Calculated properties

1. hexagonal MoReS4 (P-6m2): optB88-vdW average DOS within approximately ±0.2 eV of the Fermi level 0.613 states/eV per atom
2. PtOTe (P3m1): DFT (PBE) (remark: doubtful) average DOS within approximately ±0.2 eV of the Fermi level 0.111 states/eV per atom